DFT results

Compound, Symmetry, Case, Functional, Remark, Result, measured
orthorhombic barium disilicide, Pnma, (100)-plane biaxial strain: +1.2%, evGW@r2SCAN, -, calculated energy band gap 1.54 eV, unstrained BaSi2 (Pnma): band gap = 1.3 eV
WPt₂Co, Cmcm, -, DFT-r2SCAN, -, density of states N(E) averaged over approximately EF ± 0.2 eV 0.905 states/eV per atom; spin polarization near the Fermi level -15.99 %; max. atomic spin moment ms 1.573 μ_B, -
Sc5Co4Si, P4/mmm, -, DFT-r2SCAN, -, softest optical mode frequency at q = 0 (negative if unstable) 75.04 cm⁻¹, -
Eu₂Zn₆Ge₃, P6̄2m, -, PBE+U, -, formation energy from the elements -0.34 eV/atom, -
MnIrCoSn, F4̄3m, -, DFT-HSE06, -, calculated energy band gap 0.00 eV, -
ordered Mg₀.₂₅Hg₀.₇₅Se, C2/m, -, DFT-HSE06, -, formation energy from the elements -0.43 eV/atom, -
HfAu₄Zn, C2/m, -, DFT-PBEsol, -, volume per atom 17.1 Å3/atom, -
Pb4GeS5, I4, "-2.4% biaxial strain in the (001) plane, other dimensions held", DFT-r2SCAN, -, mean nearest-neighbour distance 2.726 angstrom; distance from lead to the closest atom in its first coordination shell 2.875 angstrom; longest Pb bond length in the first coordination shell 3.051 angstrom, -
In₂TaPO₈, Cmmm, pressurized to 6 GPa, DFT-HSE06, -, calculated energy band gap 2.97 eV, -
C11H12FIN4O3, P1, at 2 GPa, vdW-DF3-opt1, doubtful, average electron effective mass 1.65 m₀, -
InAl3P4, Amm2, on the lattice of GaAl3P4, DFT-r2SCAN, -, average electron effective mass 0.32 m₀, -
Mg₂InAl₂, P2/m, -, DFT-PBEsol, -, softest optical mode frequency at q = 0 (negative if unstable) 66.35 cm⁻¹, -
MoCu₂, I4/mmm, -, HSEsol, -, volume per atom 12.6 Å3/atom, -
C₈H₄N₂, P2₁/c, -, rVV10, -, direction-averaged hole mass mh (harmonic mean) 1.876 m₀, -
ordered W₀.₅Mo₀.₅, Fd3̄m, -, DFT-r2SCAN, -, volume per atom 15.8 Å3/atom, -
Rb₃AlF₆, I4/m, -, rMS-RPBEl, -, average electron effective mass 0.51 m₀, -
Nb₅Te₂, I4/mmm, (001)-plane biaxial strain: +1%, rev-vdW-DF2, doubtful, E_strained − E_unstrained 2.634 meV per atom, -
ZrNbGaC, P3m1, P3m1 order with 33% unlike pairs, DFT-HSE06, -, calculated energy band gap 0.00 eV, -
SnNBr, R3̄m, -, DFT (LDA), doubtful: the cell is unstable against strain in DFT, bulk modulus B 58 GPa, -
OsS₂I₁₂, C2/m, -, r2SCAN+rVV10, doubtful: the gap is so narrow that the bands may be inverted, direction-averaged hole mass mh (harmonic mean) 1.043 m₀, -
CoRhPtNi, Pmmm, -, SevenNet-0 (machine-learned potential), -, bulk modulus B 243 GPa, -
C₂₀Cl₁₄N₄, P1̄, pressurized to 3 GPa, DD-RSH-CAM, -, calculated lowest direct bandgap 2.999 eV, -
ZnV₂O₄, I4₁/amd, pressurized to 6 GPa, DFT-PBEsol, -, ΔV/V0 -2.834 %, -
Ta₂Ir₅Co, Amm2, (001)-plane biaxial strain: -0.5%, DFT-PBEsol, -, volume per atom 14.1 Å3/atom, -